Calculated properties

| Crystal | Method | Result |
|---|---|---|
| Σ5(310) Mo GB with C_Mo at the compressed site | r2SCAN meta-GGA | average segregation energy per defect -2.47 eV; excess volume ΔV/A 0.438 Å |
| sample 3 of the Si0.5Ge0.5/amorphous Ti0.62(Si,Ge)0.38 junction with Si replaced by Sn at site 1 of plane 1 (neighbour shell of 3 Ti, 2 Ge and 1 Si) | HSE06 with spin–orbit coupling | segregation energy with respect to a bulk site -0.31 eV; electron barrier height shift -0.110 eV |
| atomic oxygen on the Fe–Fe–V(110) surface strained by -3% | the mean of r2SCAN and BEEF-vdW | adsorption energy of oxygen at a coverage of 1/4 ML -2.97 eV; ΔΦ at 1/4 ML 0.45 eV; swap energy of the two topmost layers of the oxygen-covered surface 0.00 eV/atom |
| C atom jumping along Si(0)–Si(III)–O in Si(110)/SiO2 interface model A (entry 62, Si–Si = 2.34 Å, Si–O–Si = 150°) at strain ε = -3.5% | HSE06 hybrid DFT | reaction energy of the hop 3.58 eV; migration barrier 3.63 eV |